DFT results

| crystal | symmetry | method | remark | highest phonon wavenumber at q = 0 (without LO–TO splitting) [cm⁻¹] |
|---|---|---|---|---|
| Tl2PdF3Br | Amm2 | SevenNet-l3i5 (machine-learned potential) | without LO-TO splitting | 435 |
| InBPSb | Pmmm, #47 | PET-OMAD-S (machine-learned potential) | without LO-TO splitting | 291 |
| CoRu3MoTi3 | P4mm, #99 | MACE-MPA-0 (machine-learned potential) | without LO-TO splitting | 321 |
| Li3TeS3F | R3m, #160 | PBEsol | without LO-TO splitting | 504 |
| TiMnAgTe4 | Imma, #74 | MACE-MPA-0 (machine-learned potential) | without LO-TO splitting | 202 |
| BiAu2AgSr4 | R-3m, #166 | PET-OMat-S (machine-learned potential) | without LO-TO splitting | 121 |
| Zn4S2SeTe | R3m, #160 | PET-OMat-S (machine-learned potential) | without LO-TO splitting | 238 |
| HfCd4SiO8 | P2/m, #10 | MACE-MPA-0 (machine-learned potential) | without LO-TO splitting | 760 |